vdW-DF-cx run on CaYZn4 (space group Immm), neutral Y interstitial, 24-atom cell finished: DOS near EF (about ±0.4 eV) = 0.642 states/eV per atom
GGA-PBEsol run on Sc5CN4 (space group I4/m) finished: c33 = 392.5 GPa, c44 = 140.0 GPa, ν (Hill average) = 0.219, speed of sound (longitudinal, polycrystalline) = 9.516 km/s, transverse elastic wave velocity in the polycrystal = 5.707 km/s, θD^el = 835.6 K
r²SCAN+D3(BJ) run on AlGa2N3 (space group Pm), neutral Ga-site vacancy (V_Ga) (site 4 of 4), 48 atoms per supercell, pure elements as reference (remark: doubtful: it includes the strain energy of another functional's geometry) finished: energy of formation = 7.62 eV
r²SCAN+D4 run on In8PAs6Sb (space group Cm), neutral As-site vacancy (V_As) (site 4 of 6), 32 atoms per supercell, pure elements as reference (remark: doubtful: it includes the strain energy of another functional's geometry) finished: energy of formation = 2.57 eV
OFR2 run on Pt2Nb (space group Immm) (remark: doubtful: it includes the strain energy of another functional's geometry) finished: E_f = -0.74 eV per atom
GGA-PBEsol run on (010)-oriented CdCa2Sb2 surface (space group Pnma), 9.2 Å thick finished: avg. NN distance rNN = 2.915 Å, slab thickness between the outermost nuclei = 7.424 Å, closest atom–atom distance = 2.783 Å
PBEsol+DMFT run on Ti2Ba3O6 (space group I4/mmm) finished: largest long-lived d-shell local moment in the paramagnetic state = 0.277 μ_B, maximum short-time (τ = 0) d-shell moment = 1.304 μ_B, quasi-particle mass in units of the bare band mass = 1.418
HSE run on cubic CaZrF6 (space group Fm-3m) finished: computed Eg^dir = 9.319 eV
DFT-LDA run on stannite-type CZTSe, Rh atom occupying a Cu lattice site (Rh_Cu), 1/8 substitution (remark: doubtful: the moment doesn't fit the electron count, so bands are partly filled on this k-mesh) finished: total spin magnetic moment of the cell = 0.948 μ_B, maximum local spin moment = 0.504 μ_B
MVS run on PdGaAl (space group I4mm) finished: DOS near EF (about ±0.4 eV) = 0.227 states/eV per atom
HSE run on GaNi2Hf2, (101)-oriented film, ≈12-Å-thick layer with the outermost Ni substituted by Co, indices in the ordered crystal's lattice basis finished: DOS near EF (about ±0.2 eV) = 0.468 states/eV per atom
HSE run on (100)-oriented AlGaBaTe4 surface (space group P4/nbm), 8.4 Å thick finished: computed band gap = 2.49 eV
SevenNet-0 (machine-learned potential) run on (11-20)-oriented InAuPd surface (space group R-3m), 6.6 Å thick finished: specific surface energy = 0.71 J/m²
r²SCAN+SOC run on (101)-oriented Al2Ir3Mo surface (space group P4/mmm), 13.8 Å thick finished: workfunction = 4.25 eV
DFT-LDA run on (10-10)-oriented chromium monogermanide surface (space group P6/mmm), 14.3 Å thick finished: DOS near EF (about ±0.2 eV) = 0.838 states/eV per atom
LDA+U run on V2SrBa2O8 (space group R-3m), neutral Sr on the Ba site (Sr_Ba), simulation box of 26 atoms finished: computed largest spacing between adjacent energy levels near the Fermi level = 3.801 eV, computed HOMO-LUMO gap = 3.801 eV
N12 run on Sn2Cu4Sc3 (space group P31m), Fe atom occupying a Cu lattice site (Fe_Cu) (9-fold site), 1/12 substitution finished: DOS near EF (about ±0.4 eV) = 0.701 states/eV per atom, degree of spin polarisation around EF = -10.76 %, total spin magnetic moment of the cell = 2.808 μ_B, maximum local spin moment = 2.287 μ_B
r²SCAN run on 15R-SiC (space group R3m), Pt substituting for Si (site 4 of 5), 1 in 35 finished: total spin magnetic moment of the cell = 2 μ_B
r²SCAN+D3(BJ) run on Au3AgK4C8 (space group Fmmm) (remark: doubtful: it includes the strain energy of another functional's geometry) finished: excess enthalpy over a mechanical mixture of P42/mmc KAgC2 and P42/mmc KAuC2 = -0.588 meV atom⁻¹
DFT-LDA run on Pt6CrHf (space group P4/mmm), Nb atom occupying a Hf lattice site (Nb_Hf), 1/4 substitution finished: DOS near EF (about ±0.4 eV) = 0.852 states/eV per atom, degree of spin polarisation around EF = 57.11 %, total spin magnetic moment of the cell = 11.86 μ_B, maximum local spin moment = 2.866 μ_B
r²SCAN run on NiBe6O8 (space group Fm-3m) finished: mean atomic volume = 6.6 Å³ per atom
MACE-MPA-0 (machine-learned potential) run on Rb2Ag2ZrSe2Te2 (space group C2), K substituting for Rb, 1 in 8 finished: energy of substitution = 0.08 eV
PBEsol+DMFT run on NaBa2RuO6, (110) film, about 12 Å thick, with C for the outermost O finished: largest long-lived d-shell local moment in the paramagnetic state = 1.820 μ_B, maximum short-time (τ = 0) d-shell moment = 2.287 μ_B
HSE run on (10-10)-oriented In6Ag3Sr2 surface (space group P-62m), 7.3 Å thick (remark: doubtful) finished: DOS near EF (about ±0.2 eV) = 0.285 states/eV per atom